Simulation summary

formula; case; method; remark; classical e⁻ capture barrier (CCD curve crossing, q_initial = -1) [eV]; Marcus electron-capture barrier, q = -1 [eV]
monoclinic HfO2; V_{O}-F_{O} associate, first O site 4-coordinate by Hf, mean 2.20 Å, second O site 3-coordinate by Hf, mean 2.08 Å, spin-only moments 0 μB (charge -1) and 1 μB (charge -2); DD-r2SCAN; "a lower electronic state was found; from an extrapolated curve; such barriers missed their lab check, and real ones can be far lower"; 0.03; 0.03